{"compound": "Ca₄Li₅Al₃", "space_group": "P2/m", "method": "LDA", "remark": "doubtful: it includes the strain energy of another functional's geometry", "ΔH_mix relative to CaAl₂ (Fd3̄m) and CaLi₂ (Fd3̄m) [meV atom⁻¹]": -18.87}